First-principles data

C7H4Cl2O (P21/c) / r²SCAN+rVV10 / atomic volume: 11.7 Å3/atom
Mo2Ga2Al7 (C2/m) / r²SCAN / density of states at the Fermi energy: 0.26 per eV per atom
Bi3ScMo2O12 (C2/c) / r²SCAN / average Bader charge of Bi: 2.06 e / average Bader charge of Sc: 2.13 e / average Bader charge of Mo: 2.73 e / average Bader charge of O: -1.15 e
LiCl·2H2O (P21/c) / r²SCAN+rVV10 / V_zz at the Li nucleus: -0.106 ×10²¹ V/m² / asymmetry parameter of the electric field gradient at Li: 0.55 / Li NQCC (absolute value): 0.103 MHz / highest NQR transition frequency for Li: 0.054 MHz / V_zz at the Cl nucleus: 1.48 ×10²¹ V/m² / asymmetry parameter of the electric field gradient at Cl: 0.24
GdN (Fm-3m) / r²SCAN / net magnetization: 3.50 μB/atom; vs lab value: saturation moment per atom 3.5 μB
ErAgSn (P-62m) / r²SCAN / optical reflectivity R at 450 nm: 51 % / optical reflectivity R at 550 nm: 50 % / optical reflectivity R at 633 nm: 48 % / optical reflectivity R at 650 nm: 48 %
Cu2NiF9 (C2) / HSE / theoretical min. direct gap: 3.25 eV
Sc3P2Se (P-3m1) / r²SCAN / elastic constant C11: 185 GPa / elastic constant C12: 48.9 GPa / elastic constant C13: 57.9 GPa / elastic constant C33: 170 GPa / elastic constant C44: 77.7 GPa / elastic constant C14: 16.1 GPa
Rb3BiV2O8 (P-3m1) / r²SCAN / E above hull: 0.0 meV/atom / cohesive energy: 4.92 eV/atom / D_calc: 4.60 g/cm3 / formation energy with SOC: -2.262 eV/atom
ordered SrTe0.5S0.5 (R-3m) / r²SCAN+rVV10 / B/G: 1.54 / longitudinal sound velocity v_L: 4.34 km s⁻¹ / transverse elastic wave velocity v_t: 2.56 km s⁻¹ / Debye velocity: 2.83 km s⁻¹ / Θ_D: 266 K / amorphous limit of the lattice thermal conductivity: 0.52 W m⁻¹ K⁻¹
K2Ce2PuS6 (C2/m) / r²SCAN+rVV10 / per-atom electron population of the occupied K(3p) states: 6.0 / occupied K 3p band center relative to the Fermi level: -13.85 eV / per-atom electron population of the occupied Ce(5d) states: 1.9 / per-atom electron population of the occupied Ce(4f) states: 1.1 / occupied Ce 4f band center relative to the Fermi level: -0.79 eV / per-atom electron population of the occupied Pu(6d) states: 2.0
NbFeIrZn (F-43m) / r²SCAN / minimum iron–zinc bond distance d_min: 2.65 Å / minimum niobium–iron bond distance d_min: 2.65 Å / minimum niobium–iridium bond distance d_min: 2.65 Å
LaGa5 (I4/mmm) / r²SCAN / bare plasma frequency ω_pl: 3.85 eV / square root of the mean-square Fermi velocity: 7.18 ×10⁵ m/s / interconnect figure of merit ρλ: 25.6 ×10⁻¹⁶ Ω m² / smallest principal plasma frequency: 2.03 eV / highest plasma frequency ω_p in any direction: 4.49 eV / figure of merit ρλ along the optimal transport axis: 19.1 ×10⁻¹⁶ Ω m²
Mn6NiPt (P4/mmm) / r²SCAN / first-neighbor distance r(Mn–Mn): 2.65 Å / minimum manganese–nickel bond distance d_min: 2.65 Å / minimum manganese–platinum bond distance d_min: 2.65 Å
KLiCuI3 (P21/m) / r²SCAN+rVV10 / V_zz at the K nucleus: -0.84 ×10²¹ V/m² / asymmetry parameter of the electric field gradient at K: 0.76 / K NQCC (absolute value): 1.22 MHz / highest NQR transition frequency for K: 0.666 MHz / V_zz at the Li nucleus: 0.02 ×10²¹ V/m² / asymmetry parameter of the electric field gradient at Li: 0.12
C10H7N3 (P-1) / r²SCAN+rVV10 shifted to the HSE06 gap / n(0): 1.90 / ε_inf: 3.63 / RI at 589 nm: 2.00 / long-wavelength Δn: 0.742 / birefringence at 589 nm: 0.887 / Abbe number (ν_d): 12